Calculated properties

Q: What does DFT-r2SCAN give for an SnS-type monolayer of PbSnTe2 (Sn and Te above, Pb and Te below) (in a form with the polar displacement turned along the zigzag axis, on the polar form's lattice) (remark: not checked against measurements)?
A: The energy difference ΔE relative to the polar phase is 8.15 meV per 4-atom cell.

Task: estimate the PBEsol + Kubo-Greenwood result for V randomly substituted for W in cubic W [Im-3m, cubic] (6.0 per 100 lattice sites, atoms at rest, averaged over directions) (remark: the extrapolation to zero broadening is over 20% unsure; may be somewhat high, as the method gives the perfect crystal a resistivity too; spin-orbit coupling, which is left out, would probably raise it).
Answer: electrical resistivity in the T → 0 limit 0.87 μΩ-cm and residual resistivity per unit defect concentration 0.14 μΩ cm per % of sites